Simulation summary

With rSCAN, we obtain for a neutral Sb-site vacancy in Sc4SnC2Sb (space group P-6m2) (supercell size: 32 atoms) a D(E) averaged from about 0.4 eV below to about 0.4 eV above EF of 0.351 states/eV per atom.
Calculations on the (10-10) facet of wurtzite lithium bromide (14.3 Å thick layer) with r2SCAN+rVV10 yield an EA of 1.79 eV.
Calculations on Na3Tl2Br5 (space group C2/m) with PBEsol (remark: without LO-TO splitting) yield a top zone-centre optical mode of 197 cm-1.
With PBEsol, we obtain for a neutral As-on-In antisite (site 5 of 7) in ordered In0.875Ga0.125As0.625Sb0.375 (space group R3m) (supercell size: 48 atoms) (remark: doubtful: it relaxed to a cell whose proportions differ from the given one's by over 8%) a calculated ε(lowest unoccupied) − ε(highest occupied) of 0.000 eV.
With HSE06, we obtain for a (100) film of Rb2NiH4 (about 9 Å thick (on the ordered crystal's own axes)) an EA of 1.74 eV.
With HSEsol, we obtain for the (010) facet of Co2V2O7 (cobalt pyrovanadate) (space group C2/m) (8.5 Å thick layer) a maximum local spin moment of 2.672 μ_B.
With PBEsol, we obtain for a slab cut parallel to the (10-10) plane of Y3NiIn5 (approximately 13 Å thick, indexed in the ordered unit cell, with Tl on the outermost In sites) a D(E) averaged from about 0.2 eV below to about 0.2 eV above EF of 0.548 states/eV per atom.
With HSE06, we obtain for LuMoN3 (space group R3c) a volume of 12.2 Å^3/atom.
With r2SCAN+D3(BJ), we obtain for a neutral Ag-on-Cu antisite in AgCuS6 (space group P-1) (supercell size: 32 atoms) a mean radial displacement of the defect's first coordination shell (positive outward) of 0.185 Å and a maximum change in position of a host atom of 0.190 Å.
Calculations on a Sb-for-Ge substitution (site 2 of 2) in Ge2Bi2Te5 (space group R3m) (1 out of 8) with HSE06 (remark: doubtful: it includes the strain energy of another functional's geometry) yield a substitutional energy of 0.50 eV.
With r2SCAN, we obtain for the (010) facet of K2AuCoO4 (space group Amm2) (4.4 Å thick layer) a total magnetic moment per atom of 0.25 Bohr magnetons per atom.
Calculations on ordered Rb2Zr0.5Ti0.5Sb2 (space group I222) with HSE06 yield a volumetric mass density of 3.777 g/cm^3, an average nearest-neighbor distance of 3.128 Å, an a-axis lattice constant of 7.145 Å, a b lattice parameter of 7.953 Å, a c-axis lattice parameter of 14.98 Å and an average distance d_avg from Ti to the 4 nearest atoms of 2.693 Å.
With SCAN+rVV10, we obtain for WPt3 (space group P6_3/mmc) a D(E) averaged from about 0.2 eV below to about 0.2 eV above EF of 0.514 states/eV per atom.
With PET-OMAD-S (machine-learned potential), we obtain for BeAg2SnSe4 (space group I-42m) a volume of 23.8 Å^3/atom.
With HSE06, we obtain for MnPd14Ag (space group P4/mmm) a maximum local spin moment of 4.457 μ_B.
Calculations on ordered Sr1.5Ca1.5V2O7 (space group Cmmm) with PBEsol yield a volume of 11.6 Å^3/atom.
With HSE06, we obtain for ordered Sr0.5Ca0.5SnO3 (space group Pmn2_1) an a-axis lattice constant of 7.978 Å, a b lattice parameter of 5.710 Å and a c-axis lattice parameter of 5.612 Å.
Calculations on the (111) facet of Sc6Al2O (space group Fm-3m) (15.2 Å thick layer) with SevenNet-0 (machine-learned potential) yield a specific surface energy of 1.20 J/m^2.
With rigid-ion Morse (force field), we obtain for Ba2Sr3CaO6 (space group C2) a Voigt–Reuss–Hill shear modulus of 38.53 GPa, a Young's modulus (Voigt–Reuss–Hill average) of 98.00 GPa, a highest zone-center phonon frequency of the computed cell of 472.7 cm-1, an excess enthalpy over a mechanical mixture of C2/m Sr5CaO6 and C2/m Ba5CaO6 of 12.68 meV atom⁻¹, a Poisson's ratio (Voigt–Reuss–Hill average) of 0.272 and a longitudinal sound velocity vl (polycrystalline) of 4.821 km s⁻¹.
Calculations on Zr substituting for W in TiWP2 (space group P-3m1) (1 in 9) with HISS yield a D(E) averaged from about 0.4 eV below to about 0.4 eV above EF of 0.338 states/eV per atom.
With r2SCAN+SOC, we obtain for PtCu4 (space group I4/mmm) (remark: doubtful: it includes the strain energy of another functional's geometry) a ΔEf of -0.06 eV per atom.
Calculations on the (110) facet of Y2ZnAl (space group P4/mmm) (10.0 Å thick layer) with r2SCAN yield an average nearest-neighbor distance of 3.067 Å, a film thickness (nucleus to nucleus) of 7.750 Å and a shortest nearest-neighbor distance of 3.036 Å.
With PBEsol, we obtain for Lu4S5O3 (space group Cm) a ΔEf of -2.12 eV per atom.
Calculations on the (110) facet of Sr2SnO4 (strontium orthostannate) (space group Cmce) (13.0 Å thick layer) with r2SCAN+D3(BJ) yield a specific surface energy of 1.50 J/m^2.